{"formula": "Mg₂(SeO₃)F₂", "sg": "Pnma", "case": "vacant F site", "xc": "r²SCAN with HSE06 band edges", "remark": "further charges may be stable", "transition level above valence band (+1/0) [eV]": 4.97, "transition level below conduction band (+1/0) [eV]": 1.84, "transition level above valence band (0/-1) [eV]": 5.17, "transition level below conduction band (0/-1) [eV]": 1.64}
{"formula": "MgCd₃Se₄", "sg": "P4̄3m", "case": "antisite Se on the Cd sublattice", "xc": "hybrid DFT (HSE06)", "transition level above valence band (+2/+1) [eV]": 0.31, "transition level below conduction band (+2/+1) [eV]": 1.73, "transition level above valence band (+1/0) [eV]": 0.63, "transition level below conduction band (+1/0) [eV]": 1.41, "transition level above valence band (0/-1) [eV]": 1.89, "transition level below conduction band (0/-1) [eV]": 0.14}
{"formula": "Ag₂HgGeTe₂S₂", "sg": "C2", "case": "vacant Te site", "xc": "r²SCAN+rVV10 with HSE06 band edges", "transition level above valence band (+2/0) [eV]": 0.28, "transition level below conduction band (+2/0) [eV]": 0.58}
{"formula": "CdGeAsP", "sg": "I2₁2₁2₁", "case": "Al-for-Ge substitution", "xc": "hybrid DFT (HSE06)", "transition level above valence band (0/-1) [eV]": 0.02, "transition level below conduction band (0/-1) [eV]": 1.03}
{"formula": "CuPt-ordered GaAlAs₂", "sg": "R3m", "case": "vacant Al site", "xc": "r²SCAN with HSE06 band edges", "remark": "further charges may be stable", "transition level above valence band (+1/-1) [eV]": 0.52, "transition level below conduction band (+1/-1) [eV]": 1.19, "transition level above valence band (-1/-2) [eV]": 0.86, "transition level below conduction band (-1/-2) [eV]": 0.85, "transition level above valence band (-2/-3) [eV]": 0.95, "transition level below conduction band (-2/-3) [eV]": 0.77}
{"formula": "quartz (silica)", "sg": "P3₂21", "case": "B-P pair (B_Si–P_Si)", "xc": "hybrid DFT (HSE06)", "transition level above valence band (+1/0) [eV]": 0.74, "transition level below conduction band (+1/0) [eV]": 7.04}
{"formula": "pectolite (NaCa₂Si₃O₈(OH))", "case": "vacant H site", "xc": "r²SCAN with HSE06 band edges", "transition level above valence band (+1/0) [eV]": 0.51, "transition level below conduction band (+1/0) [eV]": 6.25, "transition level above valence band (0/-1) [eV]": 1.85, "transition level below conduction band (0/-1) [eV]": 4.90}
{"formula": "Au2(Se2O5)(SeO3)2", "sg": "C2/c", "case": "interstitial H", "xc": "hybrid DFT (HSE06)", "remark": "further charges may be stable", "transition level above valence band (+1/0) [eV]": 2.26, "transition level below conduction band (+1/0) [eV]": 0.72, "transition level above valence band (0/-1) [eV]": 2.84, "transition level below conduction band (0/-1) [eV]": 0.14}
{"formula": "BaSiN₂", "sg": "Cmce", "case": "vacant N site, site 8f at 0 0.1 0.42", "xc": "hybrid DFT (HSE06)", "transition level above valence band (+3/+2) [eV]": 0.26, "transition level below conduction band (+3/+2) [eV]": 3.86, "transition level above valence band (+2/+1) [eV]": 0.55, "transition level below conduction band (+2/+1) [eV]": 3.57, "transition level above valence band (+1/0) [eV]": 3.02, "transition level below conduction band (+1/0) [eV]": 1.10}
{"formula": "BaHfSi₃O₉", "sg": "P6̄c2", "case": "H at an interstitial site", "xc": "hybrid DFT (HSE06)", "transition level above valence band (+1/-1) [eV]": 4.24, "transition level below conduction band (+1/-1) [eV]": 2.23}
{"formula": "Sr2BiScO6", "sg": "P21/c", "case": "Mn on Sc's site", "xc": "r²SCAN with HSE06 band edges", "remark": "further charges may be stable", "transition level above valence band (-2/-3) [eV]": 3.19, "transition level below conduction band (-2/-3) [eV]": 0.52, "transition level above valence band (-3/-4) [eV]": 3.25, "transition level below conduction band (-3/-4) [eV]": 0.46}
{"formula": "kesterite Ag₂ZnGeS₄", "sg": "I4̄", "case": "vanadium-for-Zn substitution", "xc": "hybrid DFT (HSE06)", "transition level above valence band (+1/0) [eV]": 1.36, "transition level below conduction band (+1/0) [eV]": 0.79}
{"formula": "InAsS3", "sg": "Cmc21", "case": "S on In's site", "xc": "r²SCAN+rVV10 with HSE06 band edges", "remark": "further charges may be stable", "transition level above valence band (+1/0) [eV]": 1.49, "transition level below conduction band (+1/0) [eV]": 0.01}
{"formula": "bixbyite indium oxide", "sg": "Ia3̄", "case": "Br-for-O substitution", "xc": "hybrid DFT (HSE06)", "remark": "further charges may be stable", "transition level above valence band (+1/0) [eV]": 2.57, "transition level below conduction band (+1/0) [eV]": 0.03}
{"formula": "Na₂B₁₂I₁₂", "sg": "P1̄", "case": "vacant I site, site 2i at 0.33 0.49 0.24", "xc": "hybrid DFT (HSE06)", "transition level above valence band (+1/0) [eV]": 0.41, "transition level below conduction band (+1/0) [eV]": 2.30}
{"formula": "double perovskite Sr₂InTaO₆", "case": "antisite Ta on the In sublattice", "xc": "hybrid DFT (HSE06)", "remark": "further charges may be stable", "transition level above valence band (+2/+1) [eV]": 4.76, "transition level below conduction band (+2/+1) [eV]": 1.08, "transition level above valence band (+1/0) [eV]": 5.05, "transition level below conduction band (+1/0) [eV]": 0.80, "transition level above valence band (0/-1) [eV]": 5.29, "transition level below conduction band (0/-1) [eV]": 0.56}